ordered Rb0.5Na0.5FeO2 (Pc) by DFT-r2SCAN -> total magnetic moment per atom 0.00 Bohr magnetons per atom
CsCl-type TiZn by DFT-r2SCAN -> calculated band gap 0.00 eV